RuCl2(CO)2 + N2O → RuOCl2(CO)2 + N2 (O transfer, gas phase) by ωB97X-D3(BJ) (remark: spin-contaminated; a ground state's spin is unsure) => ΔrS(298 K, 1 bar) 2.4 J/(mol K), change in zero-point energy on reaction -9.4 kJ mol⁻¹
baddeleyite (zirconium dioxide), Ga incorporated on the Zr sublattice next to an interstitial F atom (Ga_Zr–F_i), charge -1, spin 1/2, about C1 symmetry, nucleus: O with 1 O at 2.07 Å and 3 Zr at 2.22 to 2.27 Å, part of the defect and with the most spin by HSE06 hybrid DFT (remark: this charge is never the stable one) => ¹⁷O Fermi contact term -55.7 MHz, axial component of the ¹⁷O hyperfine tensor, (A∥ − A_iso)/2 -100 MHz, quadrupolar coupling constant χ of oxygen-17 -9.36 MHz, asymmetry parameter η 0.15, integrated spin magnetization in the atom's Voronoi volume 0.628 electrons, s-projected spin magnetization within the atom's PAW sphere 0.011 electrons